{"compound": "aqueous cleavage of the Si-O bond of Si(OH)2(O⁻)-OSiH3 (a cluster model of SiO2 in an alkali) by F⁻", "system": "3 additional explicit H₂O, etchant at 1 mol L⁻¹, associative reaction path", "method": "ωB97M-V/SMD//B3LYP-D4", "remark": "this method missed its lab check; continuum solvation is poor at so high a charge", "activation free energy at 25 °C (largest rise from the reactants or any earlier minimum) [kJ mol⁻¹]": 57.5, "log10 of the pseudo-first-order Eyring rate constant per bond in s⁻¹ at 25 °C and 1 mol/L etchant": 2.7, "log10 of the dilute-limit bimolecular TST rate constant per bond in M⁻¹ s⁻¹ at 25 °C": 2.7}
{"compound": "In-Zn-O in the amorphous phase (In:Zn at. ratio 1:1)", "system": "H atom (of a hydroxyl; nearest O at 0.971 and 2.27 Å; its O has In at 2.24 Å (which has 5 O), In at 2.31 Å (5 O), In at 2.52 Å (6 O)) at interstitial H (charge -1; as a hydroxyl; nearest metals In at 2.7 Å, In at 2.7 Å, In at 2.9 Å, In at 3.1 Å and Zn at 3.1 Å)", "method": "r2SCAN", "remark": "such values missed their lab check, which had only other elements; a learned potential made the glass; it may ionize in a larger cell; metals trap two of the electrons, and in HSE06 such forms are almost never as stable as charge +1; includes a lasting rearrangement of the glass", "C_Q (e²qQ/h) of ²H [MHz]": 0.288, "EFG asymmetry parameter η": 0.04}
{"compound": "layered hexagonal (held flat) ZnO with Cd on 4.17% of the cation sites", "system": "stress-free, one quasi-random Zn46Cd2O48 cell", "method": "LDA", "remark": "not checked against measurements", "unit-cell edge length a [Å]": 3.387, "unit-cell dimension along the c axis [Å]": 4.440}
{"compound": "surface reaction CHCHCHCCH(a) → CHCHCH(a) + CHC(a) on Si-terminated MnP-structured RhSi(011) (axes b < a < c)", "method": "r2SCAN+rVV10//rev-vdW-DF2", "remark": "not checked against measurements", "energy of reaction with all species adsorbed separately [eV]": 0.08}
{"compound": "reaction BH3* + Cl* → BH2* + HCl* on the Co(0001) surface", "method": "optB88-vdW//rev-vdW-DF2", "remark": "not checked against measurements", "energy of reaction with all species adsorbed separately [eV]": 1.84}
{"compound": "rock salt TiN", "space_group": "No. 225", "system": "vacancy-assisted diffusion of substitutional zinc on titanium sites, path: the lowest for long-range travel", "method": "RPBE", "remark": "a rival form or path lies close; not checked against measurements", "activation volume for migration (positive when the barrier increases with pressure) [Å³]": 7.4, "dE_m/dε for in-plane biaxial strain, (001) plane (ε > 0 in tension, min. over orientations) [meV/%]": -210, "strain derivative of the migration barrier for biaxial strain in the (001) plane (tensile positive), maximum over orientations [meV/%]": -174, "lower limit over orientations of the slope of hopping barrier versus tensile strain, uniaxial loading along [100] [meV/%]": -86, "(∂Em/∂ε)_max over orientations, uniaxial stress along [100], tension positive [meV/%]": -56}
{"compound": "Fe-substituted polar orthorhombic ZrO2 with Fe on 12.5% of cation sites and 3.12% of the O sites vacant to compensate it", "system": "zero stress, single Zr28Fe4O62 SQS cell, homogeneous polarization switching with polar and spacer layers interchanged", "method": "r2SCAN+rVV10", "volume per cation at the transition state [Å³]": 33.66, "computed band gap Eg (at the transition state) [eV]": 1.92}
{"compound": "polar orthorhombic (Pca21) Hf0.5Zr0.5O2 with Zn on 6.25% of the cation sites and compensating vacancies on 3.12% of the O sites", "system": "stress-free, one quasi-random Hf15Zr15Zn2O62 cell, lowest unconstrained path found for polarization reversal in 32 formula units", "method": "LDA", "remark": "not checked against measurements", "activation barrier for ferroelectric switching [meV per formula unit]": 19.6}
{"compound": "N_Al defect in the topmost plane of the Al-terminated (100) surface of NiAl", "system": "N shifts off the site during geometry optimization", "method": "BEEF-vdW on rescaled rev-vdW-DF2 geometries", "remark": "the same calculation in rev-vdW-DF2 missed its lab check on pure metals; metastable, as the impurity lies over 1 eV lower away from the site; reference state: run without spin, though it may be magnetic", "segregation energy E_seg with respect to the same type of site at a depth of 5.7 Å (negative if this site is favoured) [eV]": -1.78}
{"compound": "H/Si(001)-(2×1), H-covered everywhere but the reaction site", "system": "reaction SiH2Cl2(g) → SiH2Cl* + Cl* (dissociative adsorption; SiH2Cl goes to the Ge atom and Cl to the Si atom) at the two atoms of one dimer (bare Si and bare Ge), A = 2.36 nm² per surface cell", "method": "rev-vdW-DF2//r2SCAN+rVV10", "remark": "not checked against measurements", "adsorption energy before reaction, E(adsorbed) − E(separated) [eV]": -0.42, "E(product) − E(separated reactants) [eV]": -1.88}
{"compound": "Ga-substituted polar orthorhombic Hf0.5Zr0.5O2 with Ga on 6.25% of cation sites and 1.56% of the O sites vacant to compensate it", "system": "film orientation (001), biaxial strain 0%, one Hf15Zr15Ga2O63 SQS, switching path: uniform, polar ↔ spacer layer swap", "method": "r2SCAN+rVV10", "remark": "not checked against measurements", "activation barrier for ferroelectric switching [meV per formula unit]": 41.8, "energy of the switched state referenced to the as-built state, dopants staying on the same sites [meV per formula unit]": 21.4, "c-axis spontaneous polarization, half the polarization change on switching [μC/cm2]": 45.3}
{"compound": "bare Si(100), with buckled dimers (p(2×2))", "system": "C atom (in C6H7; bonded to 3 C, and to Si of the surface) of reacted Pt(MeCp)Me3 (split into C8H13Pt (on Si) and CH3 (on Si)), coverage 0.85 per nm²", "method": "HSE06 ΔSCF on r2SCAN+rVV10 geometries", "remark": "not checked against measurements; other products may be lower", "core-level C 1s binding-energy shift (relative to C bonded to 3 C and Pt in gaseous Pt(MeCp)Me3) [eV]": -0.75}
{"compound": "Cu", "space_group": "Fm-3m", "system": "H-N pair (interstitial H and interstitial N), 108-site supercell, 3.57 Å apart, sharing 1 host neighbour, H beside 6 Cu, N beside 6 Cu", "method": "RPBE on rescaled r2SCAN geometries", "remark": "not checked against measurements", "binding energy (positive for attraction) [eV]": -0.009}
{"compound": "the reaction WCl6* → WCl5* + Cl* on W(110)", "method": "RPBE//rev-vdW-DF2", "remark": "this method puts whole depositions too far uphill", "energy of reaction with all species adsorbed separately [eV]": -3.22}
{"compound": "a-HfO2/a-In2O3 stack", "system": "In atom (bonded to 6 O at 2.11 to 2.26 Å; 0.3 Å into the amorphous HfO2 from the interface) in a stack", "method": "HSE06 ΔSCF", "remark": "atoms' shifts narrowly missed their lab check; one small model of the interface; includes this model's interface dipole", "indium 3d binding energy minus its average over the interior of the amorphous In2O3 layer [eV]": 0.13}
{"compound": "gaseous IrOF⁻", "system": "doublet, anion of: fluorooxoiridium", "method": "ωB97M-V//ωB97X-D3(BJ)", "Eel(quartet) − Eel(doublet) [eV]": 0.32}